First-principles data

r²SCAN predicts that Ag4Al3Si3O12Cl (P-43n) has a net magnetic moment μ of 0.00 μB per atom.
r²SCAN gives the sodium beryllium fluoride Na2BeF4 (R-3, #148) an electronic dielectric constant of 1.73.
r²SCAN predicts that the beryllium tungsten nitride Be4WN4 (P6_3/mmc, #194) has a mean atomic volume of 7.9 Å^3/atom.
r²SCAN+D4 predicts that ordered Zr0.5Ti0.5Te2 (P-3m1, #164) has a crystallographic density Dx of 6.11 g/cm3, an E_hull (compound itself excluded from the hull) of 11 meV per atom and a N(EF) of 0.33 per eV per atom.